Calculated properties

crystal & space group & system & method & remark & result \\
\hline
YB$_6$ & Pm-3m, cubic & under biaxial strain of -2% in the (110) plane & PET-OMat-S (machine-learned potential) & - & E(ε) − E(0) 6.852 meV/atom; average of the two in-plane principal stresses (tension taken as positive) -5.768 GPa \\
CSi$_5$ & R32, rhombohedral & under biaxial strain of -0.5% in the (0001) plane & DFT (PBEsol) & - & E(ε) − E(0) 0.726 meV/atom; average of the two in-plane principal stresses (tension taken as positive) -1.432 GPa \\
In$_2$MgSe$_2$Te$_2$ & C2, monoclinic & -3.6% biaxial strain parallel to (001), zero out-of-plane strain & SevenNet-0 (machine-learned potential) & - & E(ε) − E(0) 19.02 meV/atom; average of the two in-plane principal stresses (tension taken as positive) -2.804 GPa \\
Hf$_6$CN$_2$ & P-31m, trigonal & under biaxial strain of -1.5% in the (10-10) plane & SevenNet-0 (machine-learned potential) & - & E(ε) − E(0) 6.605 meV/atom; average of the two in-plane principal stresses (tension taken as positive) -4.596 GPa \\
corundum-type In$_2$O$_3$ & - & strained +2.25% in shear between [0001] and [1-100] & DFT (r2SCAN) & - & E(ε) − E(0) 1.392 meV/atom; shearing stress (τ) 1.477 GPa \\
CoAuO$_2$ & P6$_3$/mmc, hexagonal & [0001] axis strained uniaxially by -0.75% & DFT (r2SCAN) & - & E(ε) − E(0) 0.728 meV/atom; applied uniaxial stress (σ > 0 for tension) -2.838 GPa \\
α2-AlTi$_3$ & - & under biaxial strain of -1% in the (11-20) plane & hybrid DFT (HSE06) & - & E(ε) − E(0) 2.029 meV/atom; average of the two in-plane principal stresses (tension taken as positive) -2.028 GPa \\
Al$_6$Te$_2$Se$_3$S & P3m1, trigonal & under biaxial strain of -2% in the (0001) plane & PET-OMAD-S+D3(BJ) (machine-learned potential) & - & E(ε) − E(0) 6.735 meV/atom; average of the two in-plane principal stresses (tension taken as positive) -2.201 GPa \\
α-quartz SiO$_2$ & P3$_2$21, trigonal & strained +1.5% in shear between [0001] and [11-20] & non-SCC DFTB (tight binding) & - & E(ε) − E(0) 0.407 meV/atom; shearing stress (τ) 0.706 GPa \\
Sn$_2$Cu$_3$NiCo$_2$ & Pm, monoclinic & [001] axis strained uniaxially by +1% & SevenNet-0 (machine-learned potential) & - & E(ε) − E(0) 0.391 meV/atom; applied uniaxial stress (σ > 0 for tension) 0.907 GPa \\
bcc Ag & - & uniaxial ε_[001] = +3.6%, ε$_⊥$ = 0 & MACE-MPA-0 (machine-learned potential) & - & E(ε) − E(0) 5.028 meV/atom; applied uniaxial stress (σ > 0 for tension) 2.307 GPa \\
ordered Sn$_{0.375}$Ge$_{0.3125}$Si$_{0.3125}$ & P3m1, trigonal & under biaxial strain of +1% in the (0001) plane & GFN1-xTB (tight binding) & - & E(ε) − E(0) 1.702 meV/atom; average of the two in-plane principal stresses (tension taken as positive) 1.056 GPa \\
ZrHfSeO$_5$ & Pm, monoclinic & [010] axis strained uniaxially by -1% & r2SCAN+D3(BJ) & - & E(ε) − E(0) 1.268 meV/atom; applied uniaxial stress (σ > 0 for tension) -2.960 GPa \\
Sc$_2$GeO$_5$ & C2/c, monoclinic & [010] axis strained uniaxially by +1% & DFT (PBEsol) & - & E(ε) − E(0) 0.693 meV/atom; applied uniaxial stress (σ > 0 for tension) 1.772 GPa \\
Al$_2$PdIr$_2$MnTi$_2$ & P-4m2, tetragonal & +2.4% biaxial strain parallel to (001), zero out-of-plane strain & DFT (PBEsol) & doubtful & E(ε) − E(0) 21.48 meV/atom \\
ULi$_6$O$_6$ & R-3m, rhombohedral & under biaxial strain of +1% in the (0001) plane & r2SCAN+D4 & - & E(ε) − E(0) 1.338 meV/atom; average of the two in-plane principal stresses (tension taken as positive) 1.866 GPa \\